grain-boundary diffusion of Nb along the (10-12)[1-210] symmetric tilt boundary of hcp Ru / r2SCAN (remark: this method missed its lab check) / migration energy of the substitutional niobium–ruthenium vacancy complex along [1-210]: 2.42 eV / migration energy of the substitutional niobium–ruthenium vacancy complex along [10-1-1]: 3.05 eV